Computed values

r²SCAN+rVV10 gives an adsorbed Ru4 cluster on the basal plane of monolayer 1T-PtSe₂ (remark: this method missed its lab check; reactions weren't searched for, so a lower one may exist) a relative energy of the surface-bond-cleaving geometry versus the lowest-lying intact geometry of -3.85 eV.
r²SCAN+rVV10 gives a 5-atom Rh cluster on TiN(111), with a full layer of O in the places of the next N (remark: an idealized termination; this method missed its lab check; reactions weren't searched for, so a lower one may exist) a relative energy of the surface-bond-cleaving geometry versus the lowest-lying intact geometry of -0.45 eV.
r²SCAN+rVV10 predicts that Mo_4 on clean Si(100)-p(2×2) with buckled dimers (remark: this method missed its lab check; reactions weren't searched for, so a lower one may exist) has a relative energy of the surface-bond-cleaving geometry versus the lowest-lying intact geometry of -0.07 eV.
DFT-PBEsol gives the clean distorted cubic TaN(100) surface with an adsorbed Mo_3 cluster (remark: a soft, vacancy-free slab, unlike the real crystal; the same calculation in r2SCAN+rVV10 missed its lab check; reactions weren't searched for, so a lower one may exist) a relative energy of the surface-bond-cleaving geometry versus the lowest-lying intact geometry of -0.25 eV.
r²SCAN+rVV10 predicts that a 5-atom Ti cluster on α-cristobalite SiO2(101) with 4.9 F per nm² (remark: this method missed its lab check; reactions weren't searched for, so a lower one may exist) has a relative energy of the surface-bond-cleaving geometry versus the lowest-lying intact geometry of -3.37 eV.
r²SCAN+rVV10 gives a 5-atom Co cluster on Ru(0001), with a quarter layer of O in hcp hollows (2×2) (remark: the slab's magnetism may be an artefact; this method missed its lab check; reactions weren't searched for, so a lower one may exist) a relative energy of the surface-bond-cleaving geometry versus the lowest-lying intact geometry of -1.14 eV.
r²SCAN+rVV10 gives an adsorbed Rh4 cluster on the basal plane of monolayer 1T-SnS₂ (remark: this method missed its lab check; reactions weren't searched for, so a lower one may exist) a relative energy of the surface-bond-cleaving geometry versus the lowest-lying intact geometry of -4.67 eV.
r²SCAN+rVV10 predicts that Ta_6 on single-layer MoS₂ (remark: this method missed its lab check; reactions weren't searched for, so a lower one may exist) has a relative energy of the surface-bond-cleaving geometry versus the lowest-lying intact geometry of -2.04 eV.
r²SCAN+rVV10 gives an adsorbed Ni6 cluster on the basal plane of monolayer 1T-HfS₂ (remark: this method missed its lab check; reactions weren't searched for, so a lower one may exist) a relative energy of the surface-bond-cleaving geometry versus the lowest-lying intact geometry of -0.70 eV.